Calculated properties

Task: estimate the Meep, on r²SCAN+rVV10 result for VW<sub>2</sub>B<sub>6</sub> (#166).
Answer: wire-grid extinction ratio at 248 nm 40.2 dB and wire-grid transmittance at 248 nm 42 %

Q: What does r²SCAN give for Li<sub>2</sub>InAl (#216)?
A: The shear modulus is 32 GPa and the Young's modulus is 78 GPa.

Task: estimate the r²SCAN's bands fitted to HSE06's (with spin-orbit coupling) result for SnP<sub>2</sub> (#113) (temperature: 900, bands: hse06, carriers: holes, doping: 19).
Answer: band gap of the bands used, in HSE06 with spin-orbit coupling 1.40 eV

Q: What does r²SCAN give for GaAl3N4 (P-43m) (temperature: 300)?
A: The lattice thermal conductivity along c at 300 K by the Boltzmann equation in r2SCAN is 123.15 W/(m K).

Q: What does phonons at Γ and the response to a field (r²SCAN) give for gallium(II) oxide (GaO) (#61) (temperature: 300, bands: hse06, carriers: electrons, doping: 19)?
A: The static permittivity, as AMSET was given it is 8.4 and the polar phonon's effective energy is 56 meV.

Q: What does ensemble Monte Carlo (on r²SCAN's valleys corrected by HSE06, with an input set by hand) give for GaSe (C2/m) (bands: hse06, direction: fastest, kelvin: 300, field: 100, length: 50, height: 0.06) (remark: with an input chosen by hand)?
A: The maximum drift velocity of electrons is 0.64 10⁷ cm/s, the field at which electrons reach 90% of their maximum velocity is 57 kV/cm, the fall of the electrons' velocity between the field of its maximum and twice that field is 10 %, the drift velocity of electrons at 100 kV/cm is 0.64 10⁷ cm/s, the mean energy of electrons at 100 kV/cm is 0.171 eV and the mean velocity of electrons over their first 50 nm at 100 kV/cm is 0.74 10⁷ cm/s.

Q: What does r²SCAN+rVV10 give for a Cs<sub>4</sub>Te<sub>2</sub>Se<sub>3</sub>S(1-21) slab (#1)?
A: The surface energy is 0.32 J/m².

Q: What does r²SCAN+U+rVV10 give for 2H-barium nickel trioxide (#194)?
A: The density is 6.23 g/cm³ and the energy above competing phases is -72 meV/atom.